compound, system, method, remark, adsorption energy relative to that on the clean surface (positive = destabilized) [eV]
COOH adsorbed on the Ru(0001) surface with 1.3 preadsorbed Cp ligands per nm², 1.59 nm² surface supercell, rev-vdW-DF2, this method missed its lab check on clean surfaces; the clean surface's cell may differ in width, -0.12
H2 adsorbed on Mo(110) already carrying 3.6 Br adatoms per square nanometre, 1.12 nm² surface supercell, RPBE//rev-vdW-DF2, the same calculation in rev-vdW-DF2 missed its lab check on clean surfaces; it may split as it lands, 0.06
IrF6 adsorbed on Ir(111) precovered with 11.6 Al per nm², 1.03 nm² cell, RPBE//rev-vdW-DF2, the same calculation in rev-vdW-DF2 missed its lab check on clean surfaces; the surface itself rearranges; an adsorbed state may be short-lived; it may split as it lands; the search may have missed a lower arrangement of the layer; it binds differently on the clean surface, -4.45
N2H4 adsorbed on Rh(111) precovered with 1.9 acac per nm², "1.57 nm² cell, acac: acetylacetonate", rev-vdW-DF2, this method missed its lab check on clean surfaces; the clean surface's cell may differ in width, -0.51